{"compound": "amorphous InGaZnO4 cooled from the melt at 270 K/ps", "system": "O atom (neighbours Zn at 1.84 Å (which has 3 O), In at 2.09 Å (6 O), In at 2.11 Å (6 O); 3.0 Å from the defect) at an O vacancy (charge 0; the missing O was bonded to 1 In, 1 Ga and 2 Zn; nearest metals Ga at 1.7 Å, In at 1.8 Å, Zn at 2.5 Å, Zn at 2.6 Å and Ga at 3.4 Å)", "method": "r²SCAN with a full core hole", "remark": "such values missed their lab check; a learned potential made the glass", "shift of the onset of the O K-edge absorption (relative to the same atom without the defect) [eV]": -0.11, "shift of the centroid of the O K-edge absorption (relative to the same atom without the defect) [eV]": -0.10}
{"compound": "α-cristobalite SiO2(101) with 4.9 single silanols per nm²", "system": "etch step (*O)SiF3 + HF(g) → *OH + SiF4(g) (HF breaking the last Si-O back bond, with a neighbouring group of the surface as the proton's relay; once the site has reacted with 2 HF), 1.63 nm² cell", "method": "r²SCAN+rVV10", "zero-point correction to the activation barrier (from the adsorbed state) [eV]": 0.02, "zero-point correction to the transition-state energy (relative to the separated reactants) [eV]": 0.10, "zero-point correction to the adsorption energy before reaction [eV]": 0.07, "zero-point correction to the reaction energy (from the separated reactants to the separated products) [eV]": 0.07}